First-principles data

Q: What does DFT (PBEsol) give for HfMoCN [P3m1]?
A: The density of states within about 0.2 eV of the Fermi level is 0.354 states/eV per atom and the mean Fermi velocity is 3.592 10⁵ m/s.

Q: What does DFT (PBEsol) give for WMo₂ [#139]?
A: The density of states within about 0.2 eV of the Fermi level is 0.559 states/eV per atom and the mean Fermi velocity is 7.188 10⁵ m/s.

Q: What does DFT (PBEsol) give for a W₂CO(112̄0) slab [#156] (4.4-Å-thick slab) (remark: doubtful)?
A: The density of states within about 0.2 eV of the Fermi level is 0.326 states/eV per atom.

Q: What does r2SCAN meta-GGA give for a Hf₆CN₅(100) slab [#12] (20.3-Å-thick slab)?
A: The density of states within about 0.2 eV of the Fermi level is 0.253 states/eV per atom.

Task: estimate the DFT (PBE) result for the (010) surface of WMoGe2Si2 [Cmmm] (8.1 Å film).
Answer: density of states within about 0.2 eV of the Fermi level 0.454 states/eV per atom

Q: What does PBEsol+D3(BJ) give for the (0001) surface of Na [P63/mmc] (12.4 Å film)?
A: The density of states within about 0.2 eV of the Fermi level is 0.480 states/eV per atom.

Task: estimate the vdW-DF-cx result for Ni3Sn2Sb2 [C2/m].
Answer: density of states within about 0.2 eV of the Fermi level 0.404 states/eV per atom

Q: What does DFT (PBEsol) give for α-gadolinium (remark: doubtful)?
A: The density of states within about 0.2 eV of the Fermi level is 1.755 states/eV per atom and the spin polarisation near the Fermi level is -29.67 %.